Calculated properties

Formula & Space group & System & Functional & Result \\
\hline
NaRhSe2 & R-3m & on the lattice of NaRhS2 & r2SCAN & average nearest-neighbor distance 2.534 Å; ⟨d$_{NN}$⟩ (Se site, 3-fold coordination) 2.455 Å \\
LaCaNaBr$_{6}$ & P3 & on the lattice of NaSrLaBr6 & r2SCAN & average nearest-neighbor distance 3.098 Å; ⟨d$_{NN}$⟩ (Ca site, 9-fold coordination) 3.186 Å \\
ordered Sn$_{0.25}$Si$_{0.25}$Ge$_{0.5}$ & P3m1 & +3% biaxial strain in the (0001) plane, other dimensions held & r2SCAN & average nearest-neighbor distance 2.540 Å; shortest bond length from Si to its first coordination sphere 2.550 Å; longest Si–X distance (X = first-shell neighbor) 2.633 Å \\
cubic BAs & F-43m & +2% uniaxial strain along [001], other dimensions held & r2SCAN & average nearest-neighbor distance 2.087 Å; shortest bond length from B to its first coordination sphere 2.087 Å; longest B–X distance (X = first-shell neighbor) 2.087 Å \\
Cd$_{2}$Pb$_{2}$S$_{3}$Se & R$\bar{3}$m & +2.4% shear strain between [1-100] and [0001] & HSE06 & average nearest-neighbor distance 2.829 Å; shortest bond length from S to its first coordination sphere 2.741 Å; longest S–X distance (X = first-shell neighbor) 2.967 Å \\
MgO & P3m1 & +2.4% shear strain between [1-100] and [11-20] & r2SCAN & average nearest-neighbor distance 1.971 Å; shortest bond length from O to its first coordination sphere 1.968 Å; longest O–X distance (X = first-shell neighbor) 1.995 Å \\
ordered Ga$_{0.5}$Al$_{0.5}$N & P3m1 & on the lattice of InAlN2 & PBEsol & average nearest-neighbor distance 2.016 Å; ⟨d$_{NN}$⟩ (Ga site, 4-fold coordination) 2.050 Å \\
PbS$_{2}$ & I4/mcm & +3.6% uniaxial strain along [100], other dimensions held & HSE06 & average nearest-neighbor distance 2.418 Å; shortest bond length from S to its first coordination sphere 2.078 Å; longest S–X distance (X = first-shell neighbor) 2.078 Å \\
Al$_{4}$Pt & R$\bar{3}$m & on the lattice of NiAl4 & r2SCAN & average nearest-neighbor distance 2.653 Å; ⟨d$_{NN}$⟩ (Pt site, 6-fold coordination) 2.591 Å \\
ordered Mg$_{0.5}$Zn$_{0.5}$S & R3m & on the lattice of MgZnSe2 & r2SCAN & average nearest-neighbor distance 2.474 Å; ⟨d$_{NN}$⟩ (S site, 4-fold coordination) 2.513 Å \\
ordered In$_{0.25}$Al$_{0.75}$Sb & P3m1 & +3% biaxial strain in the (11-20) plane, other dimensions held & HSE06 & average nearest-neighbor distance 2.744 Å; shortest bond length from In to its first coordination sphere 2.810 Å; longest In–X distance (X = first-shell neighbor) 2.907 Å \\
Pr$_{2}$CaS$_{3}$ & P$\bar{3}$m1 & on the lattice of CaLu2S3 & PBEsol & average nearest-neighbor distance 2.687 Å; ⟨d$_{NN}$⟩ (Pr site, 6-fold coordination) 2.719 Å \\